Computed values

AlB5N4P2 (space group Cm) | PBE+D3 (remark: doubtful) | mean electron effective mass: 3.50 m_e
MgGe3O7 (space group C2) | DFT-r2SCAN | formation energy: -2.04 eV/atom
HfZrW2P4 (space group Pmm2), biaxial ε_∥ = -1.5%, (010) plane | DFT-PBE (remark: doubtful) | density of states within about 0.2 eV of the Fermi level: 0.133 states/eV per atom
PbCdSSe (space group P3m1), +0.5% uniaxial strain along [11-20] | DFT-PBE | computed smallest direct gap: 0.765 eV
InCuOTe (space group Pmm2), external pressure of 2 GPa | DFT-PBEsol | computed band gap: 0.00 eV
ordered In0.5Al0.5P (space group P3m1) | r2SCAN+D3(BJ) | volume: 22.7 Å³/atom
LaBiFe2O6 (space group R3), +1.6% biaxial strain in the (0001) plane, other dimensions held | DFT-r2SCAN | net magnetic moment: 1.00 μB/atom
TaSnS2Se2 (space group P-6m2) | DFT-PBEsol | density of states within about 0.2 eV of the Fermi level: 0.416 states/eV per atom
Sn2Pb3Si3 (space group P3m1) | DFT-r2SCAN | density of states within about 0.2 eV of the Fermi level: 0.427 states/eV per atom
GeC3Si6 (space group Cm), biaxial ε_∥ = -1%, (001) plane | DFT-PBEsol | longest distance from C to its first shell of neighbours: 2.015 Å | strain normal to the (001) plane: 0.803 %
SnSi3C2Ge2 (space group Cm), biaxial ε_∥ = -0.5%, (001) plane | DFT (LDA) | density of states within about 0.2 eV of the Fermi level: 0.076 states/eV per atom
CuFe (space group P-6m2) | DFT-PBEsol | lattice constant a: 2.473 Å | lattice constant c: 4.230 Å | density: 8.848 g/cm³ | mean distance to the nearest neighbour: 2.473 Å | shortest distance from Cu to its first shell of neighbours: 2.473 Å | longest distance from Cu to its first shell of neighbours: 2.552 Å
CdZnSiGeO6 (space group R3) | DFT-PBEsol (remark: doubtful) | hole mass (harmonic mean over directions): 2.337 m_e
PbZnS2 (space group P3m1) | DFT-PBE | mean electron effective mass: 0.45 m_e
Co2ZrSi2 (space group I4/mmm), strained +2.25% in shear between [100] and [001] | RPBE | density of states within about 0.2 eV of the Fermi level: 0.532 states/eV per atom | energy relative to the unstrained cell: 2.415 meV/atom | shear stress: 2.503 GPa
Ti4ZnGeC2 (space group P-6m2), biaxial ε_∥ = +2%, (10-10) plane | PET-MAD-S 1.6 (machine-learned potential) | volume: 13.8 Å³/atom
Ni9GaAl2 (space group P4/mmm), +3% uniaxial strain along [100], other dimensions held | DFT (LDA) | net magnetic moment: 0.11 μB/atom
Cu2AlGaO4 (space group P-3m1) | DFT-PBEsol | volume: 10.4 Å³/atom
B4N3P (space group Imm2) | DFT (LDA) | computed smallest direct gap: 1.274 eV
Rb2PbSnBr6 (space group P4/mmm) | revPBE+D3(BJ) | formation energy: -1.45 eV/atom
NbV (space group Cmmm), biaxial ε_∥ = -2.4%, (010) plane | LAK | density of states within about 0.2 eV of the Fermi level: 1.379 states/eV per atom | mean Fermi velocity: 4.359 10⁵ m/s | energy relative to the unstrained cell: 17.95 meV/atom | mean in-plane stress, positive in tension: -7.054 GPa
CoAl2 (space group Cmmm) | SevenNet-l3i5 (machine-learned potential) | formation energy: -0.40 eV/atom
In2Ga3N2As3 (space group Imm2) | DFT-PBE | longest distance from As to its first shell of neighbours: 2.605 Å
Al7P2As5 (space group R3m) | DFT-PBEsol | hole mass (harmonic mean over directions): 0.284 m_e